Calculated properties

We ran PET-OMat-S (machine-learned potential) on AlIn2GaPAs3 in Pm and found that its energy of mixing from In3GaPAs3 and Al3GaPAs3 in the Pm structure is 6.372 meV/atom.